Computed values

When GeHfO<sub>6</sub>Si (P2) is calculated with MACE-MPA-0 (machine-learned potential), the volume is 18.3 Å³ per atom.
We ran GGA-PBE on Ca<sub>3</sub>F<sub>8</sub>Pb (Pm-3m) (remark: without LO-TO splitting) and found that its top optical phonon is 378 cm⁻¹.
We ran MACE-MPA-0 (machine-learned potential) on Au<sub>10</sub>BiSn (C2) (uniaxial strain ε = +0.8% along [100]) and found that its volume is 19.5 Å³ per atom.
When O<sub>8</sub>Re<sub>2</sub>Zr (P-3m1) is calculated with PBE+D3(BJ) (remark: doubtful), the mean distance to the nearest neighbour is 1.805 Å and the mean distance from the Re site to its 4 nearest neighbours is 1.786 Å.